Simulation summary

Formula  Symmetry  Case  Functional  Remark  Result
HfZrO4  Pc  C on O's site next to F on O's site, polar orthorhombic phase, Hf and Zr in alternate (001) planes, charge 0, spin 1/2, on the O site with 1 Hf and 2 Zr at a mean 2.11 Å and the O site with 2 Hf and 2 Zr at a mean 2.19 Å, about C1 symmetry, nucleus: O with 2 Zr at 2.00 to 2.19 Å and 1 Hf at 2.16 Å, 2.81 Å from the atom with the most spin  hybrid DFT (HSE06)  this charge is never the stable one  PAW-sphere p spin population of the atom 0.014 electrons
CoCl adsorbed on Si-terminated CoSi2(111) precovered with 9.0 Cl per nm²  -  slab cell with a surface area of 1.12 nm²  rev-vdW-DF2  the surface itself rearranges; the layer rearranges into a higher form than its reference, and a lower one may exist; may include a further rebuilding of the surface  minimum adsorbate–surface Co–Si distance 2.25 angstrom; shortest bond from adsorbate Co to surface Co 2.61 angstrom; d_Co–Cl of the adsorbed species 2.10 angstrom
pristine Pt(111)  -  Cl atom (in AlCl2; bonded to Al) of the adsorbed product of the step AlCl3 → AlCl2* + Cl*, surface coverage 0.94 nm⁻²  RPBE ΔSCF on r2SCAN+rVV10 geometries  its lab check passed, but had no case like this; the program warned about the relaxation's electronic state; the product may have lower forms  Cl 2p3/2 BE (vs. E_F, one-point calibration to experiment) 198.26 eV
ZnS  F-43m  Cu interstitial at the (111) ISF, q = +1  HSE06 on r2SCAN geometries  not checked against measurements  minimum segregation energy over sites in the planar fault, for the side of the polar fault on which the defect has the lower energy, negative if bound to the fault 0.181 eV; minimum segregation energy over sites near the planar fault, for the side of the polar fault on which the defect has the lower energy, negative if bound to the fault -0.007 eV
the gas-phase reaction CrBr2 → CrBr + Br  -  -  a collision-limit estimate on CCSD(T)//PBE0-D3(BJ)  not checked against measurements; the program warned about an electronic state  upper bound on log10(k∞/s⁻¹) at 200 °C -19.5; upper bound on log10(k∞/s⁻¹) at 300 °C -13.4; upper bound on log10(k∞/s⁻¹) at 400 °C -9.1
added nitrogen atom in amorphous Ru70Ta30  -  averaged over supercells, no ZPE correction  PBEsol on rescaled r2SCAN geometries  not checked against measurements; the glass itself settled at a site, which makes this unsure; a most stable site has a host atom moved to another place, and a lower one may have been missed; for H in metallic glasses such barriers are mostly above the measured ones; a learned potential made the glass  diffusion barrier 1.54 eV
Lu-doped InGaZnO4 (R3m, 6.25% of Ga sites, 7.7×10²⁰ cm⁻³)  -  ordered uncharged dopants in a crystal with separate gallium and zinc layers, r2SCAN-optimized lattice of the undoped material, spin-orbit effects ignored  DFT (r2SCAN)  not checked against measurements  rms electron–impurity matrix element times supercell volume at momentum transfer 0.60 Å⁻¹, 1.09 eV from the band edge 41 eV Å³
monoclinic ZrO2  -  Sr_{Zr}-V_{O}, charge -1, spin 1/2, on the O site with 3 Zr at a mean 2.09 Å, about C1 symmetry, nucleus: O with 3 Zr at 2.07 to 2.15 Å, 2.15 Å from the atom with the most spin  DD-PBE0 on HSE06 geometries  the sign means little, as η is near 1  nuclear quadrupole coupling constant of ¹⁷O 0.81 MHz
In-Zn-O in the amorphous phase (In:Zn at. ratio 1:5)  -  O atom (bonded to 4 Zn; 3.94 Å from the defect) at an O vacancy holding two H (charge 0; as two H on metals; the missing O was bonded to 2 In and 2 Zn; nearest metals Zn at 1.9 Å, In at 2.2 Å, In at 2.5 Å, Zn at 2.7 Å and Zn at 3.6 Å)  LAK on r2SCAN geometries  such values missed their lab check; a learned potential made the glass  ¹⁷O C_Q -2.40 MHz
Ta atom occupying an W site in amorphous Ru46W28N26  -  average over sites  DFT (r2SCAN)  a learned potential made the glass  Bader effective charge of Ta, positive for electron loss 1.79 e; volume assigned to tantalum by Bader partitioning of the charge density 12.1 Å^3; Ta magnetic moment 0 Bohr magnetons; NN distance around Ta 2.04 angstrom
extra H atom at an interstitial site near the amorphous La2O3/amorphous SiO2 interface  -  on the a-La2O3 side, 4.0 Å from interface 1, bonds: 1 O at charge +2, 2 La at charge -1  TASK  one site in one model; the H stays a proton, with its electrons on the stack's own atoms; a charge may be bound only by the small cell; its depth differs with its charge; the same calculation in HSE06 missed its lab check  spacing of the (q/q−1) and (q+1/q) charge transition levels, U_eff = ε(q/q−1) − ε(q+1/q), at q = 0 -2.38 eV
an O vacancy near the interface of amorphous SiO2 on monolayer MoS2  -  5.1 Å into the amorphous SiO2 from interface 1, at a site bonded to 2 Si  HISS  one site in one model; a metastable level in HSE06; not converged with the cell's size; the same calculation in HSE06 missed its lab check  Fermi level at the +2/+1 charge-state crossover, relative to the monolayer MoS2 VBM 0.84 eV